DFT results

Compound; Symmetry; Case; Theory; Remark; Result
Nb4RhPt3; P4/mmm; -; r²SCAN; -; electronic density of states near the Fermi level (within about 0.2 eV) 0.670 states/eV per atom
Ti2In2N; R-3m; (11-20) surface, 9.4 Å film; AM05; -; electronic density of states near the Fermi level (within about 0.2 eV) 0.552 states/eV per atom
Ba2Sc2Sb2P; I4/mmm; -; PBEsol; -; "elastic modulus C33 82.50 GPa; elastic modulus C44 13.65 GPa; Poisson's ratio (Voigt–Reuss–Hill average) 0.253; longitudinal sound velocity vl (polycrystalline) 4.036 km s⁻¹; vt (polycrystal) 2.322 km s⁻¹; θD from elastic constants 246.7 K"
Ti4N2AsSb; P-6m2, No. 187; Si-on-As substitution, substituted fraction x = 1/4; LAK; doubtful: it includes the strain energy of another functional's geometry; ΔE_sub 0.9 eV
Sr2ZnPBi; Cmc2_1, No. 36; (110) surface, film thickness 8.5 Å; LDA; -; E_vac − E_VBM 2.9 eV
Ni2KSb2P2; Immm, No. 71; -; PBEsol; -; bulk modulus 71 GPa
Ti5GeSi2; Fmmm, No. 69; Sn-on-Si substitution, substituted fraction x = 1/8; PBEsol; -; ΔE_sub 1.9 eV
In6Co; P4/mmm, No. 123; -; LDA; -; electronic density of states near the Fermi level (within about 0.4 eV) 0.621 states/eV per atom
Sn4MnTe5; I4, No. 79; (110) surface, film thickness 20.7 Å; HSE12s; not the ground state; EA 3.9 eV
lautite (CuAsS); Pnma, No. 62; Br-on-S substitution, substituted fraction x = 1/8; PBEsol; -; ΔE_sub 0.8 eV
delafossite CoPdO2; -; -; MGGAC; -; electronic density of states near the Fermi level (within about 0.4 eV) 0.146 states/eV per atom
In2Ga2S5Se; C2; (100) surface, 13.9 Å film; r²SCAN; doubtful: the cells may differ in a second way, such as a distortion that only some of them made, so their differences needn't come from the stated change; surface energy σ 0.1 J/m2